antimony trisulfide (Sb2S3), 2D slab, +1.6% uniaxial strain along a shortest lattice vector
functional: r2SCAN
E_vac − E_CBM: 4.22 eV

tetragonal CoCuLuP2 (#119)
functional: PET-OMat-S (machine-learned potential)
remark: without LO-TO splitting
maximum zone-center phonon frequency (no LO-TO splitting): 392 1/cm

monoclinic Zn4Mg3Te7 (#8)
functional: HSE06
theoretical density: 4.696 g/cc
mean nearest-neighbour distance: 2.691 angstrom
unit-cell parameter a: 14.73 angstrom
cell length b: 4.430 angstrom
length of lattice vector c: 13.38 angstrom
β angle of the conventional unit cell: 95.88 deg

Sn2CoNi9 (P4/mmm)
functional: r2SCAN
theoretical density: 9.532 g/cc
mean nearest-neighbour distance: 2.512 angstrom
unit-cell parameter a: 3.651 angstrom
length of lattice vector c: 10.78 angstrom
mean Sn-site bond distance (CN = 12): 2.609 angstrom

tetragonal NiPt4Mn4 (#139)
functional: SevenNet-0 (machine-learned potential)
remark: not the ground state
ΔHf: -0.16 eV atom⁻¹

monoclinic InLaCl6 (#15), on the lattice of YInCl6
functional: r²SCAN+D3(BJ)
me*: 0.93 m_0

monoclinic AuCu5Mg8Ge2 (#12)
functional: r2SCAN
distance from gold to the closest atom in its first coordination shell: 2.754 angstrom
distance from Au to its farthest first-shell neighbor: 2.766 angstrom

rhombohedral AlAg4 (#166)
functional: PBEsol
incompressibility: 115 GPa

hexagonal ReCoAs2 (#194)
functional: RPA@r²SCAN
ΔHf: 0.02 eV atom⁻¹

tetragonal MnMgSe2 (#123), at 10 GPa
functional: PBEsol
remark: not the ground state
magnetic moment per atom: 1.06 μB per atom

211 MAX phase vanadium aluminum carbide
functional: AM05
D(E) averaged from about 0.2 eV below to about 0.2 eV above EF: 0.553 states/eV per atom

C12H10Cl2HgN2O4 (P-1)
functional: HSE12
remark: doubtful
directionally averaged hole effective mass (harmonic mean): 1.877 m_0

monoclinic GaSeBr7 (#7), +2% uniaxial strain along [100]
functional: LDA
calculated energy band gap: 2.01 eV

LiNa2F4 (Fd-3m)
functional: r2SCAN
D(E) averaged from about 0.4 eV below to about 0.4 eV above EF: 1.768 states/eV per atom

trigonal AlInPAs (#156)
functional: r2SCAN
incompressibility: 72 GPa

hexagonal CuHf6Te2 (#189)
functional: PET-MAD-S 1.6 (machine-learned potential)
lowest q = 0 optical phonon frequency ν_opt (minus sign if imaginary): 76.64 1/cm